Formula; Case; Method; Remark; Result
wurtzite ZnO with Mn on 33.3% of the cation sites; stress-free, one quasi-random Zn32Mn16O48 cell; PBEsol; "the same calculation in HSE06 missed its lab check; an electronic state is unsure; a structure has almost no gap, so the k-mesh may be too coarse"; calculated band gap (counting any defect levels) 0.0 eV
Si,C-codoped wurtzite Al₀.₆₇Sc₀.₃₃N with 8.33% of the cation sites occupied by Si and 8.33% of the anion sites by C; stress-free, one quasi-random Al28Sc16Si4C4N44 cell; HSE06 on r2SCAN+rVV10 geometries; this method missed its lab check; calculated band gap (counting any defect levels) 3.1 eV
rock salt Al0.75Sc0.25N with As on 4.17% of the anion sites; stress-free, one quasi-random Al36Sc12N46As2 cell; r2SCAN+rVV10; the same calculation in HSE06 missed its lab check; calculated band gap (counting any defect levels) 1.1 eV
anatase cell of 12 TiO₂ units with 2 Mg and 4 Sb occupying Ti positions; lowest arrangement found, stress-free, space group P-1; HSE06 on r2SCAN+rVV10 geometries; not checked against measurements; calculated band gap 4.6 eV
perovskite CaTiO3 with 1 Mg for Ti and 1 W for Ti in 8 formula units; lowest arrangement found, stress-free, space group P1; DD-PBE0 on r2SCAN+rVV10 geometries; not checked against measurements; calculated band gap 3.5 eV
a bilayer of α-In2Se3-type In2S3 (fourfold side down) on α-In2Se3-type In2S3 (fourfold side up) in AcBbA BcCaB stacking; under a vertical pressure of 4 GPa, sites lettered from the bottom, anions in capitals; HSE06 on r2SCAN+rVV10 geometries; "not checked against measurements; a layer's own planes slip at some shifts, so it may keep its form only by symmetry"; calculated band gap 1.9 eV
t-phase ZrO₂ (space group P42/nmc) with 3.12 cation% Y and 3.12 cation% V; stress-free, one quasi-random Zr30YVO64 cell; HSE06 on r2SCAN+rVV10 geometries; not checked against measurements; calculated band gap (counting any defect levels) 4.1 eV
tetragonal (P42/nmc) Hf0.5Zr0.5O2 with Y on 6.25% of the cation sites and Ta on 6.25% of the cation sites; clamped to the polar phase's (001) plane at -2% biaxial strain, in its own lowest orientation, one quasi-random Hf14Zr14Y2Ta2O64 cell; HSE06 on r2SCAN+rVV10 geometries; not checked against measurements; calculated band gap (counting any defect levels) 5.4 eV
neodymium-doped HfO₂, antipolar orthorhombic phase (Pbca), 6.25% of cation sites doped, 1.56% of oxygen sites vacant as compensation; clamped to the polar phase's (111) plane at 0% biaxial strain, in its own lowest orientation, one quasi-random Hf30Nd2O63 cell; HSE06 on r2SCAN+rVV10 geometries; "not checked against measurements; 4f levels left out"; calculated band gap (counting any defect levels) 5.1 eV
scandium-doped Hf₀.₅Zr₀.₅O₂, antipolar orthorhombic phase (Pbca), 12.5% of cation sites doped, 3.12% of oxygen sites vacant as compensation; clamped to the polar phase's (111) plane at +2% biaxial strain, in its own lowest orientation, one quasi-random Hf14Zr14Sc4O62 cell; PBEsol; not checked against measurements; calculated band gap (counting any defect levels) 3.6 eV
CaTiO₃ (perovskite, 8 f.u. cell, 2 Sr in place of Ca, 2 Hf in place of Ti); one quasi-random cell, stress-free, space group Cc; DD-PBE0 on r2SCAN+rVV10 geometries; not checked against measurements; calculated band gap 4.4 eV
zinc blende AlN with Si on 2.08% of the cation sites and C on 2.08% of the anion sites; stress-free, one quasi-random Al47SiCN47 cell; r2SCAN; the same calculation in HSE06 missed its lab check; calculated band gap (counting any defect levels) 3.2 eV
monoclinic (P21/c) HfO2 with La on 6.25% of the cation sites and V on 6.25% of the cation sites; stress-free, one quasi-random Hf28La2V2O64 cell; r2SCAN+rVV10; not checked against measurements; calculated band gap (counting any defect levels) 2.2 eV
anatase TiO₂ co-doped with 1 B substituting for Ti and 1 interstitial H per 16 formula units; lowest arrangement found, stress-free, space group P1; HSE06 on r2SCAN+rVV10 geometries; not checked against measurements; calculated band gap 3.7 eV
polar Pca2₁ phase of HfO₂ with 6.25 cat.% Y and compensating vacancies on 1.56% of O sites; (111) film at -3% biaxial strain, one quasi-random Hf30Y2O63 cell, lowest unconstrained path found for polarization reversal in 32 formula units; HSE06 on r2SCAN+rVV10 geometries; the saddle is unconfirmed; calculated band gap (at the transition state) 5.7 eV
wurtzite GaN co-doped with Sr (16.7% of cation sites) and Sn (16.7% of cation sites); stress-free, one quasi-random Ga32Sr8Sn8N48 cell; HSE06 on r2SCAN+rVV10 geometries; this method missed its lab check; calculated band gap (counting any defect levels) 1.3 eV
AbbA BccB stacking configuration of a parallel GaS bilayer; under a vertical pressure of 1 GPa, sites lettered from the bottom, anions in capitals; rev-vdW-DF2 with spin-orbit coupling; not checked against measurements; calculated band gap 2.0 eV
magnesium and niobium co-doped o-HfO₂ (Pbcn), dopant contents 3.12% Mg and 6.25% Nb of cation sites; stress-free, one quasi-random Hf29Nb2MgO64 cell; HSE06 on r2SCAN+rVV10 geometries; not checked against measurements; calculated band gap (counting any defect levels) 5.1 eV
polar Pca2₁ HfO₂ with cation-site fractions of 12.5% Y and 6.25% W; stress-free, one quasi-random Hf26Y4W2O64 cell, lowest unconstrained path found for polarization reversal in 32 formula units; HSE06 on r2SCAN+rVV10 geometries; the saddle is unconfirmed; calculated band gap (at the transition state) 4.0 eV
t-phase ZrO₂ (space group P42/nmc) with 12.5 cation% Sc and 6.25 cation% Mo; stress-free, one quasi-random Zr26Sc4Mo2O64 cell; PBEsol; not checked against measurements; calculated band gap (counting any defect levels) 2.3 eV
polar orthorhombic (Pca21) ZrO2 with Y on 3.12% of the cation sites, Gd on 3.12% of the cation sites and compensating vacancies on 1.56% of the O sites; stress-free, one quasi-random Zr30YGdO63 cell, uniform polarization reversal with the polar and spacer layers swapping roles; HSE06 on r2SCAN+rVV10 geometries; 4f levels left out; calculated band gap (at the transition state) 5.1 eV
antiparallel bilayer of CdI₂-type ZnBr₂ on ZrSe₂ with AbC BaC stacking; sites lettered from the bottom, anions in capitals, strained to a common lattice; rev-vdW-DF2; not checked against measurements; calculated band gap 0.4 eV
antipolar orthorhombic HfO₂ (space group Pbca) in which lanthanum and yttrium substitute for 3.12% and 3.12% of the cations, respectively, and 1.56% of the oxygen sites are left empty to compensate; stress-free, one quasi-random Hf30LaYO63 cell; HSE06 on r2SCAN+rVV10 geometries; not checked against measurements; calculated band gap (counting any defect levels) 5.2 eV
ZrO₂:In (6.25 cat%) in the monoclinic P21/c phase with compensating V_O on 1.56% of sites; clamped to the polar phase's (001) plane at 0% biaxial strain, in its own lowest orientation, one quasi-random Zr30In2O63 cell; HSE06 on r2SCAN+rVV10 geometries; not checked against measurements; calculated band gap (counting any defect levels) 4.9 eV
phosphorus-substituted GaN in the wurtzite structure at an anion-site concentration of 2.08%; stress-free, Ga48PN47 cell; LDA; the same calculation in HSE06 missed its lab check; calculated band gap (counting any defect levels) 1.8 eV
wurtzite ZnS alloyed with Ca at 16.7% of the cation sites; stress-free, one quasi-random Zn40Ca8S48 cell; HSE06 on r2SCAN+rVV10 geometries; this method missed its lab check; calculated band gap (counting any defect levels) 3.5 eV
wurtzite AlN with Mg on 25% of the cation sites and Ge on 25% of the cation sites; stress-free, one quasi-random Al24Mg12Ge12N48 cell; HSE06 on r2SCAN+rVV10 geometries; this method missed its lab check; calculated band gap (counting any defect levels) 3.1 eV
cubic zinc-blende AlN with 25% of the cations substituted by Mg and 12.5% by V; stress-free, one quasi-random Al30Mg12V6N48 cell; HSE06 on r2SCAN+rVV10 geometries; this method missed its lab check; calculated band gap (counting any defect levels) 1.5 eV
wurtzite GaN alloyed with Lu at 33.3% of the cation sites; (0001) film at -1% biaxial strain, one quasi-random Ga32Lu16N48 cell; HSE06 on r2SCAN+rVV10 geometries; this method missed its lab check; calculated band gap (counting any defect levels) 3.4 eV
polar orthorhombic (Pca21) Hf0.25Zr0.75O2 with Si on 6.25% of the cation sites; stress-free, one quasi-random Zr23Hf7Si2O64 cell, uniform polarization reversal with the polar and spacer layers swapping roles; HSE06 on r2SCAN+rVV10 geometries; a more distorted form of the stress-free polar phase is lower; calculated band gap (at the transition state) 5.8 eV
polar Pca2₁ phase of HfO₂ with 12.5 cat.% Y and compensating vacancies on 3.12% of O sites; (001) film at -2% biaxial strain, one quasi-random Hf28Y4O62 cell; HSE06 on r2SCAN+rVV10 geometries; not checked against measurements; calculated band gap (counting any defect levels) 5.5 eV
lanthanum-doped Hf₀.₅Zr₀.₅O₂, antipolar orthorhombic phase (Pbca), 12.5% of cation sites doped, 3.12% of oxygen sites vacant as compensation; clamped to the polar phase's (111) plane at +2% biaxial strain, in its own lowest orientation, one quasi-random Hf14Zr14La4O62 cell; PBEsol; not checked against measurements; calculated band gap (counting any defect levels) 3.8 eV